Simulation summary

Cu (space group Fm-3m), magnesium impurity atom on the (111) facet, Mg adsorbed at a terrace fcc site, one atom every 7.6 Å along the step direction, unreconstructed stepped (332) surface with 11.7 Å wide terraces separated by close-packed, {111}-microfaceted B steps
functional: DFT-PBEsol
height h above the ideal (unrelaxed) terrace: 1.99 Å
minimum Mg-Cu distance: 2.53 Å

Al (space group Fm-3m), solute Cu on the (111) surface, unreconstructed, with the B step (close-packed, with a triangular microfacet), on the vicinal (332) surface with terraces 13.1 Å wide, one Cu per 8.5 Å of step, with Cu as an adatom on the terrace, in an hcp hollow
functional: DFT-PBEsol
height h above the ideal (unrelaxed) terrace: 1.61 Å
minimum Cu-Al distance: 2.37 Å